Relaxed structures from a DFT study of the aqueous equilibrium [Hf(OH)4(H2O)2] + C6H9N3O2 ⇌ [Hf(C6H8N3O2)(OH)3(H2O)] + 2 H2O; ligand, in any protonation state: L-histidinate

They can include metastable forms and fragments. Learned potentials proposed many of the starting structures.

A dissolved species (6 C, 11 H, 1 Hf, 3 N and 5 O atoms, singlet), relaxed in B3LYP-D4 in a continuum of water:
26
pbc="F F F"
Hf 0.634 0.67 1.686
N 1.912 0.004 -0.199
C 1.277 0.465 -1.452
C 0.26 -0.57 -1.947
C -0.904 -0.826 -1.031
C -2.096 -1.43 -1.352
N -2.817 -1.5 -0.181
C -2.084 -0.949 0.802
N -0.915 -0.526 0.327
C 0.601 1.821 -1.194
O 0.336 2.081 0.042
O 0.319 2.563 -2.139
H 2.108 -0.999 -0.247
H 2.822 0.46 -0.084
H 2.026 0.606 -2.244
H -0.118 -0.253 -2.929
H 0.811 -1.511 -2.117
H -2.478 -1.811 -2.295
H -2.424 -0.864 1.831
O 1.191 -1.03 2.586
O 2.119 1.839 2.407
O -0.934 1.266 2.789
H -3.75 -1.893 -0.072
H 1.701 -1.793 2.287
H 2.265 2.758 2.144
H -1.863 1.422 2.583

A dissolved species (6 C, 13 H, 1 Hf, 3 N and 6 O atoms, singlet), relaxed in B3LYP-D4 in a continuum of water:
29
pbc="F F F"
Hf 0.74 -0.392 -1.381
N -1.566 -0.725 -0.856
C -2.158 0.457 -0.2
C -1.961 0.38 1.318
C -0.531 0.373 1.776
C -0.062 0.622 3.045
N 1.302 0.449 2.988
C 1.635 0.119 1.727
N 0.549 0.063 0.961
C -1.499 1.719 -0.775
O -0.353 1.543 -1.329
O -2.06 2.817 -0.658
H -2.024 -0.886 -1.756
H -1.744 -1.564 -0.3
H -3.239 0.519 -0.396
H -2.489 1.222 1.788
H -2.468 -0.536 1.669
H -0.577 0.898 3.961
H 2.656 -0.063 1.402
O 0.068 -0.486 -3.31
O 2.385 0.828 -1.231
O 2.536 -1.434 -2.57
O 0.923 -2.321 -0.703
H 1.956 0.562 3.761
H -0.731 -0.008 -3.571
H 2.272 1.688 -0.804
H 3.345 -0.911 -2.437
H 2.709 -2.296 -2.156
H 0.385 -2.636 0.035

A dissolved species (6 C, 13 H, 1 Hf, 3 N and 6 O atoms, singlet), relaxed in B3LYP-D4 in a continuum of water:
29
pbc="F F F"
Hf -1.476 -1.376 0.574
N 1.988 -0.672 -0.962
C 2.255 -0.248 0.445
C 1.628 1.131 0.771
C 0.413 1.551 0
C 0.305 2.705 -0.742
N -0.981 2.732 -1.222
C -1.615 1.625 -0.788
N -0.803 0.88 -0.044
C 1.764 -1.325 1.428
O 0.518 -1.618 1.38
O 2.565 -1.813 2.231
H 2.644 -1.412 -1.239
H 0.984 -1.07 -1.116
H 3.341 -0.171 0.557
H 1.419 1.154 1.853
H 2.394 1.896 0.589
H 1.025 3.493 -0.948
H -2.645 1.386 -1.036
O -0.42 -1.752 -1.235
O -1.872 -3.276 1.193
O -3.189 -1.073 -0.467
O -2.118 -0.42 2.268
H 2.132 0.109 -1.614
H -1.393 3.459 -1.805
H -0.843 -1.467 -2.058
H -2.704 -3.722 0.986
H -3.282 -1.236 -1.415
H -2.035 0.53 2.416

A dissolved species (6 C, 11 H, 1 Hf, 3 N and 5 O atoms, singlet), relaxed in B3LYP-D4 in a continuum of water:
26
pbc="F F F"
Hf 1.159 -1.199 0.95
N -0.109 0.609 1.831
C -1.448 0.659 1.206
C -1.406 1.479 -0.09
C -0.541 0.917 -1.182
C -0.587 1.215 -2.523
N 0.434 0.5 -3.109
C 1.061 -0.207 -2.153
N 0.498 0.02 -0.968
C -1.92 -0.778 0.932
O -0.984 -1.664 0.86
O -3.121 -1.014 0.765
H 0.352 1.52 1.755
H -0.205 0.429 2.835
H -2.178 1.133 1.879
H -2.432 1.595 -0.468
H -1.058 2.492 0.176
H -1.243 1.866 -3.093
H 1.9 -0.873 -2.345
O 1.412 -1.868 2.827
O 1.59 -2.841 -0.126
O 2.86 -0.122 0.821
H 1.25 -1.459 3.686
H 0.987 -3.472 -0.542
H 3.056 0.568 0.174
H 0.673 0.495 -4.099

A dissolved species with 12 outer waters (6 C, 35 H, 1 Hf, 3 N and 17 O atoms, singlet), relaxed in B3LYP-D4 in a continuum of water:
62
pbc="F F F"
Hf -0.643 -0.295 0.619
N 0.608 -0.602 -1.384
C -0.017 0.108 -2.512
C -1.081 -0.774 -3.18
C -2.253 -1.144 -2.315
C -3.482 -1.598 -2.732
N -4.207 -1.845 -1.588
C -3.442 -1.538 -0.526
N -2.247 -1.11 -0.926
C -0.633 1.411 -1.989
O -0.899 1.424 -0.726
O -0.87 2.347 -2.762
H 0.765 -1.59 -1.608
H 1.535 -0.199 -1.194
H 0.726 0.374 -3.278
H -1.448 -0.268 -4.084
H -0.569 -1.689 -3.524
H -3.887 -1.764 -3.726
H -3.778 -1.621 0.504
O -0.141 -2.204 1.07
O 0.897 0.707 1.527
O -2.143 0.155 1.831
H -5.164 -2.189 -1.546
H 0.251 -2.783 0.377
H 0.818 1.681 1.675
H -2.8 0.884 1.835
O 4.704 -0.734 1.105
H 4.382 -1.63 0.861
H 4.182 -0.515 1.909
O -3.827 2.392 1.781
H -4.559 2.295 1.153
H -3.163 2.958 1.314
O 2.729 3.687 -0.233
H 2.956 2.725 -0.274
H 3.544 4.131 0.045
O 1.929 -2.796 2.791
H 2.279 -1.918 3.066
H 1.125 -2.571 2.262
O -1.852 4.819 -1.98
H -1.489 3.948 -2.274
H -1.165 5.464 -2.203
O -1.726 3.677 0.556
H -1.453 2.847 0.095
H -1.837 4.3 -0.197
O 2.969 0.965 -0.27
H 3.698 0.412 0.095
H 2.252 0.869 0.405
O 0.801 3.475 1.78
H 1.468 3.643 1.075
H -0.067 3.686 1.37
O 2.844 -0.198 3.13
H 2.886 0.319 3.949
H 2.098 0.189 2.591
O 3.487 -3.252 0.622
H 2.966 -3.167 1.468
H 4.059 -4.024 0.746
O 1.225 -3.57 -0.929
H 1.036 -4.505 -1.096
H 2.094 -3.554 -0.461
O -2.115 -3.694 2.253
H -1.416 -3.144 1.82
H -2.94 -3.407 1.834

A dissolved species with 12 outer waters (6 C, 35 H, 1 Hf, 3 N and 17 O atoms, singlet), relaxed in B3LYP-D4 in a continuum of water:
62
pbc="F F F"
Hf 0.809 0.204 0.309
N 1.813 -0.659 -1.647
C 1.026 -0.302 -2.843
C -0.082 -1.335 -3.093
C -1.128 -1.434 -2.018
C -2.385 -1.986 -2.113
N -2.944 -1.895 -0.858
C -2.056 -1.301 -0.048
N -0.939 -1.004 -0.71
C 0.435 1.097 -2.629
O 0.364 1.495 -1.41
O 0.034 1.751 -3.604
H 2.002 -1.664 -1.619
H 2.733 -0.195 -1.687
H 1.661 -0.268 -3.74
H -0.569 -1.105 -4.051
H 0.412 -2.313 -3.224
H -2.909 -2.43 -2.955
H -2.248 -1.093 0.999
O 1.411 -1.466 1.246
O 2.403 1.406 0.805
O -0.59 1.039 1.497
H -3.878 -2.195 -0.534
H 2.047 -2.111 0.858
H 2.161 2.278 1.167
H -1.449 1.401 1.165
O -1.786 4.327 -0.513
H -2.289 5.145 -0.386
H -1.666 4.245 -1.495
O 3.257 -3.084 -0.026
H 4.045 -2.493 0.065
H 3.505 -3.908 0.419
O -2.914 2.076 0.508
H -2.571 2.929 0.136
H -3.545 2.334 1.196
O 5.245 -1.217 0.253
H 4.988 -0.738 1.086
H 6.169 -1.483 0.373
O 0.695 3.43 2.22
H 0.93 3.392 3.158
H 0.19 2.599 2.054
O -1.384 4.037 -3.193
H -2.216 3.894 -3.669
H -0.865 3.202 -3.328
O -1.744 -0.578 3.431
H -1.301 0.039 2.8
H -1.328 -1.448 3.223
O -4.391 -0.663 2.713
H -4.596 0.242 2.434
H -3.429 -0.64 2.959
O 4.333 1.063 -1.191
H 3.697 1.322 -0.486
H 4.788 0.284 -0.809
O 4.272 0.197 2.35
H 3.577 0.683 1.829
H 4.879 0.884 2.664
O -5.262 -2.339 0.696
H -4.936 -1.774 1.441
H -5.372 -3.222 1.079
O -0.412 -2.897 2.646
H -0.961 -3.356 1.993
H 0.261 -2.401 2.107

A dissolved species with 12 outer waters (6 C, 37 H, 1 Hf, 3 N and 18 O atoms, singlet), relaxed in B3LYP-D4 in a continuum of water:
65
pbc="F F F"
Hf 0.165 -0.345 0.017
N -2.205 -0.313 0.058
C -2.739 1.006 0.451
C -2.874 1.097 1.976
C -1.614 0.831 2.752
C -1.399 1.06 4.092
N -0.139 0.583 4.37
C 0.381 0.096 3.233
N -0.479 0.23 2.225
C -1.802 2.093 -0.082
O -0.573 1.74 -0.221
O -2.234 3.228 -0.33
H -2.556 -0.568 -0.872
H -2.572 -1.035 0.682
H -3.733 1.174 0.013
H -3.27 2.088 2.241
H -3.646 0.367 2.275
H -2.034 1.507 4.852
H 1.375 -0.336 3.169
O -0.076 -0.342 -2.022
O 1.891 0.655 0.557
O 1.887 -1.675 -0.841
O -0.148 -2.269 0.731
H 0.374 0.598 5.27
H -0.811 0.118 -2.483
H 1.778 1.54 0.93
H 2.6 -1.174 -1.266
H 2.302 -2.235 -0.139
H -0.805 -2.405 1.428
O -2.057 0.725 -3.651
H -1.568 0.424 -4.45
H -1.895 1.695 -3.556
O 2.091 0.787 -3.2
H 1.314 0.32 -2.793
H 1.955 0.71 -4.156
O 0.199 -2.372 -3.683
H 0.18 -1.619 -3.02
H 1.128 -2.639 -3.746
O 2.407 -3.072 1.439
H 1.441 -2.873 1.398
H 2.813 -2.276 1.85
O 1.723 0.523 6.48
H 1.733 -0.28 7.022
H 2.493 0.429 5.864
O -1.392 -3.461 -1.572
H -0.958 -3.083 -0.773
H -0.765 -3.277 -2.302
O 1.023 3.125 -2.081
H 1.475 2.376 -2.532
H 0.538 2.694 -1.343
O 3.836 0.363 4.73
H 4.248 1.235 4.638
H 3.712 0.04 3.803
O -1.533 3.411 -3.161
H -1.942 3.503 -2.279
H -0.573 3.366 -2.941
O -0.672 -0.613 -5.663
H -0.296 -1.286 -5.046
H 0.097 -0.187 -6.07
O 3.58 -0.624 2.172
H 2.992 -0.113 1.539
H 4.458 -0.632 1.762
O -3.328 -1.582 -2.532
H -2.633 -2.216 -2.25
H -2.863 -0.835 -2.959

A dissolved species with 12 outer waters (6 C, 37 H, 1 Hf, 3 N and 18 O atoms, singlet), relaxed in B3LYP-D4 in a continuum of water:
65
pbc="F F F"
Hf 0.385 -0.07 -0.648
N -1.761 -1 -0.243
C -2.753 0.03 0.12
C -2.764 0.249 1.638
C -1.453 0.7 2.218
C -1.236 1.22 3.472
N 0.121 1.422 3.572
C 0.692 1.046 2.413
N -0.231 0.603 1.565
C -2.395 1.335 -0.593
O -1.193 1.453 -0.993
O -3.253 2.237 -0.706
H -2.045 -1.465 -1.108
H -1.723 -1.725 0.481
H -3.765 -0.266 -0.188
H -3.546 0.98 1.886
H -3.069 -0.702 2.105
H -1.921 1.451 4.283
H 1.759 1.112 2.219
O -0.178 -0.626 -2.575
O 1.547 1.62 -0.526
O 2.385 -0.744 -1.627
O 0.996 -1.727 0.435
H 0.615 1.805 4.375
H 0.514 -0.594 -3.25
H 1.145 2.452 -0.192
H 2.802 0.003 -2.131
H 3.044 -1.031 -0.956
H 0.418 -2.021 1.17
O 0.435 3.975 0.494
H -0.409 4.238 0.049
H 1.022 4.737 0.382
O 3.627 -1.563 0.723
H 2.648 -1.742 0.793
H 4.078 -2.41 0.852
O 3.924 1.235 0.786
H 3.059 1.401 0.328
H 3.952 0.26 0.871
O -2.688 -0.221 -3.521
H -1.761 -0.366 -3.198
H -2.977 -1.091 -3.83
O 3.192 1.616 -2.696
H 4.088 1.764 -2.317
H 2.579 1.838 -1.95
O -0.234 -5.32 1.348
H -0.972 -5.845 1.002
H 0.25 -4.997 0.548
O -0.799 -3.339 -2.738
H -0.609 -2.373 -2.706
H -0.155 -3.713 -2.1
O -1.932 4.647 -0.759
H -2.468 5.271 -0.247
H -2.463 3.812 -0.783
O -5.889 1.896 0.034
H -6.073 2.624 0.646
H -4.938 2.007 -0.205
O -0.926 -2.786 2.149
H -0.745 -3.741 1.971
H -0.937 -2.692 3.113
O 1.051 -4.119 -0.755
H 1.113 -3.201 -0.361
H 1.955 -4.364 -1.004
O 5.582 1.937 -1.261
H 5.06 1.653 -0.465
H 6.222 1.225 -1.411
